Computed values

Formula & System & Method & Remark & Result \\
\hline
Cd-site-doped CdTe (F-43m) with 9.0×10²⁰ Li atoms per cm³ (6.25% of that sublattice) & periodic array of neutral dopants, at the undoped r2SCAN+rVV10 lattice, no spin-orbit coupling & LAK on r²SCAN geometries & not checked against measurements & number of free holes per dopant 1 \\
Te-site-doped ZnTe (F-43m) with 5.6×10²⁰ As atoms per cm³ (3.12% of that sublattice) & periodic array of neutral dopants, at the undoped r2SCAN+rVV10 lattice, no spin-orbit coupling & LAK on r²SCAN geometries & not checked against measurements & number of free holes per dopant 1 \\
P-site-doped BP (F-43m) with 6.7×10²⁰ Si atoms per cm³ (1.56% of that sublattice) & periodic array of neutral dopants, at the undoped r2SCAN lattice, no spin-orbit coupling & r2SCAN meta-GGA & not checked against measurements & number of free holes per dopant 1 \\
Al-site-doped AlAs (F-43m) with 3.4×10²⁰ Zn atoms per cm³ (1.56% of that sublattice) & periodic array of neutral dopants, at the undoped r2SCAN lattice, no spin-orbit coupling & r2SCAN meta-GGA & not checked against measurements & number of free holes per dopant 1 \\
Ge-site-doped SiGe (F-43m) with 7.3×10²⁰ Zn atoms per cm³ (3.12% of that sublattice) & ordered alloy, periodic array of neutral dopants, at the undoped r2SCAN lattice, no spin-orbit coupling & r2SCAN meta-GGA & not checked against measurements & number of free holes per dopant 2 \\
SiGe (F-43m) with Zn on 1.56% of the Si sites (3.7×10²⁰ cm⁻³) & ordered alloy, periodic array of neutral dopants, at the undoped r2SCAN lattice, no spin-orbit coupling & TASK on r²SCAN geometries & not checked against measurements & number of free holes per dopant 2 \\
AlSb (F-43m) with Mg on 3.12% of the Al sites (5.4×10²⁰ cm⁻³) & periodic array of neutral dopants, at the undoped r2SCAN+rVV10 lattice, no spin-orbit coupling & LAK on r²SCAN geometries & not checked against measurements & number of free holes per dopant 1 \\
Ga-site-doped GaAs (F-43m) with 6.9×10²⁰ Hg atoms per cm³ (3.12% of that sublattice) & periodic array of neutral dopants, at the undoped r2SCAN lattice, no spin-orbit coupling & LAK on r²SCAN geometries & not checked against measurements & number of free holes per dopant 1 \\
Sb-doped 2H-MoSe2 (P63/mmc) with 1% of Se sites substituted (3.2×10²⁰ cm⁻³) & bulk layered crystal, periodic array of neutral dopants, at the undoped r2SCAN+rVV10 lattice, no spin-orbit coupling & r²SCAN on r²SCAN+rVV10 geometries & not checked against measurements & number of free holes per dopant 1 \\
Al-site-doped AlAs (F-43m) with 6.8×10²⁰ Cd atoms per cm³ (3.12% of that sublattice) & periodic array of neutral dopants, at the undoped r2SCAN lattice, no spin-orbit coupling & HSE06 on r²SCAN geometries & not checked against measurements & number of free holes per dopant 1; calculated band gap of the undoped host 2.086 eV \\
GaAlAs2 (P-4m2) with Be on 3.12% of the Ga sites (3.4×10²⁰ cm⁻³) & ordered alloy, periodic array of neutral dopants, at the undoped r2SCAN lattice, no spin-orbit coupling & LAK on r²SCAN geometries & not checked against measurements & number of free holes per dopant 1 \\
InAlP2 (space group P-4m2) with 12.5% of the Al atoms replaced by Be (1.4×10²¹ cm⁻³) & ordered alloy, periodic array of neutral dopants, at the undoped r2SCAN lattice, no spin-orbit coupling & r2SCAN meta-GGA & not checked against measurements & number of free holes per dopant 1 \\
Ga-site-doped GaP (F-43m) with 3.9×10²⁰ Mg atoms per cm³ (1.56% of that sublattice) & periodic array of neutral dopants, at the undoped r2SCAN lattice, no spin-orbit coupling & r2SCAN meta-GGA & not checked against measurements & number of free holes per dopant 1 \\
2H-WSe2 (P63/mmc) doped on the Se site to Sb/(Sb + Se) = 6.25% (2.0×10²¹ cm⁻³) & bulk layered crystal, periodic array of neutral dopants, at the undoped r2SCAN+rVV10 lattice, no spin-orbit coupling & TASK on r²SCAN+rVV10 geometries & not checked against measurements & number of free holes per dopant 1 \\
As-site-doped BAs (F-43m) with 5.7×10²⁰ C atoms per cm³ (1.56% of that sublattice) & periodic array of neutral dopants, at the undoped r2SCAN lattice, no spin-orbit coupling & HSE06 on r²SCAN geometries & not checked against measurements & number of free holes per dopant 1; calculated band gap of the undoped host 1.826 eV \\
InP (F-43m) with Hg on 1.56% of the In sites (3.1×10²⁰ cm⁻³) & periodic array of neutral dopants, at the undoped r2SCAN+rVV10 lattice, no spin-orbit coupling & r2SCAN meta-GGA & not checked against measurements & number of free holes per dopant 1 \\
In-site-doped InP (F-43m) with 6.1×10²⁰ Mn atoms per cm³ (3.12% of that sublattice) & periodic array of neutral dopants, at the undoped r2SCAN+rVV10 lattice, site symmetry -43m, no spin-orbit coupling & LAK on r²SCAN geometries & not checked against measurements; one dopant per cell can't show mixed charge states & number of free holes per dopant 1 \\
Si (Fd-3m) doped with 0.781 at.% substitutional In (3.9×10²⁰ cm⁻³) & periodic array of neutral dopants, at the undoped r2SCAN lattice, no spin-orbit coupling & LAK on r²SCAN geometries & not checked against measurements & number of free holes per dopant 1 \\
Sb-site-doped GaSb (F-43m) with 5.5×10²⁰ C atoms per cm³ (3.12% of that sublattice) & periodic array of neutral dopants, at the undoped r2SCAN+rVV10 lattice, no spin-orbit coupling & r2SCAN meta-GGA & not checked against measurements & number of free holes per dopant 1 \\
Ge (Fd-3m) doped with 0.781 at.% substitutional Mg (3.4×10²⁰ cm⁻³) & periodic array of neutral dopants, at the undoped r2SCAN lattice, no spin-orbit coupling, conduction band edge taken at L & r2SCAN meta-GGA & not checked against measurements & number of free holes per dopant 2 \\
γ-InSe in space group R3m with As on 2% of its Se sites, N(As) = 3.4×10²⁰ cm⁻³ & bulk layered crystal, periodic array of neutral dopants, site beside 3 In (in its layer's lower half, along z), at the undoped r2SCAN+rVV10 lattice, site symmetry 3m, no spin-orbit coupling & r²SCAN on r²SCAN+rVV10 geometries & not checked against measurements; another form is close in energy, and other methods may prefer it & number of free holes per dopant 1 \\